Simulation summary

Calculations on zincblende AlP (F-43m) (+2.25% biaxial strain in the (001) plane, other dimensions held) with PBE (remark: without LO-TO splitting) yield a top zone-centre optical mode of 406 cm^-1. Experiment gives unstrained AlP (zincblende, F-43m) a zone-centre TO phonon of 54.5 meV, or 440 cm⁻¹.
Calculations on hexagonal Mg6AlSn intermetallic (P-6m2) (+1.5% biaxial strain in the (11-20) plane) with LDA yield an electronic DOS in a window of about ±0.2 eV centered on the Fermi energy of 0.364 states/eV per atom.
With PET-OMAD-S (machine-learned potential), we obtain for trigonal gallium aluminum arsenide Ga5AlAs6 (P3m1) (+1.2% biaxial strain in the (0001) plane) a strain energy of 2.907 meV/atom and a mean in-plane normal stress in the tension-positive convention of 1.673 GPa.
Calculations on trigonal lead tin carbide Pb3SnC2 (P-3m1) with PBEsol yield an electronic DOS in a window of about ±0.4 eV centered on the Fermi energy of 0.403 states/eV per atom.
With PET-OMat-S (machine-learned potential), we obtain for rhombohedral Ga2In2NAs3 (R3m) a B0 of 62 GPa.
Calculations on trigonal TaScSe2Te2 (P3m1) (on the lattice of ScTaS2Te2) with PBE yield an electronic DOS in a window of about ±0.2 eV centered on the Fermi energy of 0.644 states/eV per atom.
Calculations on tetragonal Zr2HfSiO8 (I-4) with PBE yield a me* of 2.99 m0.
With PBE, we obtain for Pb2ZrTiO6 (I4mm) (+2% uniaxial strain along [100], other dimensions held) a mean nearest-neighbour distance of 2.056 angstrom, a minimum first-shell coordination distance d_min of Ti of 1.790 angstrom and a maximum distance from Ti to its first-shell neighbors of 2.008 angstrom.